compound & space group & method & crystallographic density D_x [g cm⁻³] & average nearest-neighbour interatomic distance [Å] & a [Å] & c lattice constant [Å] \\
\hline
BaMnOsO6 & P-31m & PBEsol & 6.249 & 1.977 & 5.147 & 11.08 \\